DFT results

[r2SCAN+D3(BJ)] TiTeSe4 (No. 12), cell parameters taken from ZrTeSe4: lowest zone-center optical phonon frequency (negative if imaginary) = -40.07 cm-1
[PBEsol] N2H8AtCl (No. 216): lowest zone-center optical phonon frequency (negative if imaginary) = 65.29 cm-1, relative permittivity εr (electronic contribution, averaged over directions) = 3.429, n∞ (orientational average) = 1.852, extraordinary minus ordinary refractive index = 0.000
[N12] Na2CaMgAs2 (No. 115): lowest zone-center optical phonon frequency (negative if imaginary) = 37.36 cm-1
[r²SCAN] chalcopyrite MgGeP2, (100) in-plane biaxial strain of -1%: lowest zone-center optical phonon frequency (negative if imaginary) = 113.0 cm-1
[r²SCAN] Ca3W2N6 (No. 139), (001) in-plane biaxial strain of -2.4%: lowest zone-center optical phonon frequency (negative if imaginary) = 72.42 cm-1
[r2SCAN+D3(BJ)] β-AuSe: lowest zone-center optical phonon frequency (negative if imaginary) = 53.49 cm-1
[MACE-MPA-0 (machine-learned potential)] Mg5TeSe4 (Immm): lowest zone-center optical phonon frequency (negative if imaginary) = 55.72 cm-1
[r²SCAN] CsRbPdH4 (No. 47): lowest zone-center optical phonon frequency (negative if imaginary) = 47.34 cm-1